Simulation summary

formula & space group & system & functional & lattice constant a [Å] & lattice constant b [Å] & lattice constant c [Å] & density [g/cm³] & mean distance to the nearest neighbour [Å] & shortest distance from As to its first shell of neighbours [Å] \\
\hline
monoclinic La3Bi6SbAs2 & C2/m, no. 12 & (010) biaxial strain, ε = -0.5% & r2SCAN & 12.52 & 6.640 & 8.449 & 9.263 & 3.231 & 3.158 \\